DFT results

* V2ReO6Cl2 in P-3m1: r²SCAN+rVV10 highest magnetic moment on any atom 0.56 μ_B, μ_0M_s 0.00 T, spin polarization ratio at the Fermi energy (absolute value) 0.0 %, energy of the lowest non-ferromagnetic order relative to the ferromagnetic state -63 meV per magnetic atom
* LuZn₂GaO₅ in No. 194: HSE06 computed minimum direct band gap 3.72 eV
* Lu₂O₂IBr in No. 10: HSEsol computed minimum direct band gap 3.50 eV, computed Eg (with SOC) 3.30 eV, mass per unit volume 7.59 g/cc, formation energy with respect to competing phases 29 meV atom⁻¹
* CsCd3AlTe5 in Cm: r²SCAN V/N 36.2 Å³/atom
* K₃P₇S₁₉ in No. 4: r²SCAN+rVV10 V/N 24.1 Å³/atom
* Cs2Co3F12 in C2/m: r²SCAN+U computed E_gap 1.42 eV
* MoTcN₁₀Cl₅ in No. 6: r²SCAN mass per unit volume 2.45 g/cc, formation energy with respect to competing phases 58 meV atom⁻¹, energy of cohesion 4.29 eV atom⁻¹, total density of states (TDOS) at EF 0.21 per eV per atom
* PbBiS₂F in No. 129: vdW-DF3-opt2 heat of formation -1.07 eV atom⁻¹